DFT results

At the r2SCAN+D3(BJ)-ATM level, a neutral missing Ag atom in CuAgBr2 in P-4m2, #115 (32-atom cell, from the pure elements) shows a defect formation energy of -0.20 eV.
At the PBEsol level, the (0001) surface plane of Ti3Pb in P6_3/mmc, #194 (9.5 Å film) shows a density of states within about 0.2 eV of the Fermi level of 1.539 states/eV per atom.